DFT results

r²SCAN predicts that Re on In's site in zinc-blende InP (space group F-43m) (neutral) has a d(Re–P) for the 4 closest P atoms of 2.31 angstrom and a stretching force constant between rhenium and each of its 4 nearest phosphorus atoms of 10.4 eV/Å².